{"compound": "reaction IrO(EtCp)* → Ir(EtCp)* + O* on Ir(111)", "method": "rev-vdW-DF2", "d(Ir–O) at the transition state for the bond being cleaved [Å]": 2.45, "transition-state imaginary-mode wavenumber with immobile slab atoms, sign dropped [cm^-1]": 265, "q_ads(TS), net Bader charge [e]": -0.29, "ZPE difference between transition state and initial state [eV]": 0.01}